First-principles data

We ran GW (G0W0 from r2SCAN) on anti-Ruddlesden-Popper Sr₄P₂O and found that its calculated smallest valence-to-conduction band separation at the same k-point is 2.49 eV, its Z_VBM is 0.75, its Z factor at the conduction band edge is 0.79, its calculated energy gap including spin-orbit interaction is 2.41 eV and its calculated Eg^dir (with SOC) is 2.47 eV.
We ran GW (G0W0 from r2SCAN) on Sr₂Ti₇O₁₆ in No. 148 and found that its calculated band gap Eg is 4.16 eV.
When Y₆NiAs₂ in No. 189 is calculated with r²SCAN, the volume is 24.7 Å³/atom.
We ran r²SCAN on Ca2Cu2Si in C2/c and found that its density of states at the Fermi level is 0.25 per eV per atom.
When Sr₃Ce₂HfAs₆ in No. 12 is calculated with r2SCAN+rVV10, the formation energy from the elements is -1.45 eV atom⁻¹.
When Mg₅Ni₆Al in No. 71 is calculated with r²SCAN, the net spin moment is 0.13 μB per atom.
We ran r²SCAN on Sr₃In₈Sn₃ in No. 71 and found that its unscreened plasma frequency is 3.64 eV, its RMS Fermi velocity is 6.74 ×10⁵ m/s, its figure of merit ρ0λ is 26.8 ×10⁻¹⁶ Ω m², its minimum plasma energy ħω_p is 3.13 eV, its largest principal value of ωp is 4.15 eV and its resistivity scaling figure of merit ρλ for the best axis is 21.4 ×10⁻¹⁶ Ω m².
We ran r2SCAN+rVV10 on C₁₇H₁₁NO in No. 7 and found that its effective electron mass in the b direction is 3.5 mₑ, its me* along a is 13 mₑ and its electron effective mass along the c axis is 48 mₑ.
We ran r2SCAN+rVV10 on CsErZnTe₃ in No. 63 and found that its stiffness matrix element C11 is 57.5 GPa, its stiffness matrix element C12 is 13.7 GPa, its stiffness matrix element C13 is 9.1 GPa, its stiffness matrix element C22 is 29.2 GPa, its stiffness matrix element C23 is 11.0 GPa and its stiffness matrix element C33 is 71.1 GPa.
When Y₄Rh₄Ga in No. 12 is calculated with r²SCAN, the (ρλ)_max (worst transport axis) is 42.0 ×10⁻¹⁶ Ω m².
We ran HSE on La₂ZnO₄ in No. 62 and found that its calculated band gap Eg is 4.36 eV.
When Tb2O3 in C2/m is calculated with r2SCAN shifted to the HSE06 gap (remark: 4f levels left out), the lowest photon energy with direct absorption coefficient α_dir ≥ 1 μm⁻¹ is 5.80 eV, the calculated onset–gap separation (E_onset − E_gap) is 0.31 eV, the lowest photon energy with direct absorption coefficient α_dir ≥ 10 μm⁻¹ is 6.35 eV, the linear absorption coefficient (direct transitions, 589 nm) is 0.00 per μm and the ideal solar cell efficiency for a 0.5 μm thick absorber with direct absorption only is 0.0 %.
When Nb₄C₂SbS in No. 187 is calculated with r²SCAN, the absorptive part of the interband relative permittivity at 0.5 eV is 75, the absorptive part of the interband relative permittivity at 0.75 eV is 53, the absorptive part of the interband relative permittivity at 1 eV is 49, the absorptive part of the interband relative permittivity at 1.25 eV is 37, the absorptive part of the interband relative permittivity at 1.5 eV is 35 and the absorptive part of the interband relative permittivity at 2 eV is 19.
We ran r²SCAN on LaMg₁₁Rh in No. 12 and found that its absorptive part of the interband relative permittivity at 0.5 eV is 116, its absorptive part of the interband relative permittivity at 0.75 eV is 63, its absorptive part of the interband relative permittivity at 1 eV is 41, its absorptive part of the interband relative permittivity at 1.25 eV is 31, its absorptive part of the interband relative permittivity at 1.5 eV is 27 and its absorptive part of the interband relative permittivity at 2 eV is 17.
When Rb₄PoO in No. 63 is calculated with HSE, the calculated band gap Eg is 1.81 eV.
We ran HSE on CsGd2Ag3Te5 in Cmcm and found that its calculated smallest valence-to-conduction band separation at the same k-point is 1.61 eV and its calculated energy gap including spin-orbit interaction is 1.43 eV.
We ran HSE on EuCoSiN in P4/nmm and found that its calculated band gap Eg is 0.00 eV.
When TiTaRhIr in I-4m2 is calculated with r²SCAN, the intensity reflection coefficient at 450 nm is 55 %, the intensity reflection coefficient at 550 nm is 55 %, the intensity reflection coefficient at 633 nm is 51 % and the intensity reflection coefficient at 650 nm is 51 %.
When Zr₂Ni₂Si₃ in No. 63 is calculated with r²SCAN, the distance between the nearest nickel and silicon atoms is 2.25 Å and the distance between the nearest zirconium and silicon atoms is 2.72 Å.
We ran r²SCAN on Ti2CoPt2CuZn2 in P-4m2 and found that its ⟨V_Bader⟩(Ti) is 9.3 Å^3, its ⟨V_Bader⟩(Co) is 13.3 Å^3, its ⟨V_Bader⟩(Pt) is 21.5 Å^3, its ⟨V_Bader⟩(Cu) is 13.3 Å^3 and its ⟨V_Bader⟩(Zn) is 11.6 Å^3.
When Na3GaB4O9 in P21/m is calculated with r²SCAN, the O 2p orbital occupancy per atom is 5.0 and the band center ε_2p − E_VBM of occupied O states is -2.73 eV.
When Ba₄Nb₂O₉ in No. 164 is calculated with r²SCAN, the me* is 0.85 mₑ.
When YFeO4 in I41/amd is calculated with r2SCAN+U, the ⟨V_Bader⟩(Y) is 11.8 Å^3, the ⟨V_Bader⟩(Fe) is 8.4 Å^3 and the ⟨V_Bader⟩(O) is 14.7 Å^3.
When LiPdH2F8 in P-1 is calculated with r2SCAN+rVV10, the formation energy from the elements is -1.71 eV atom⁻¹.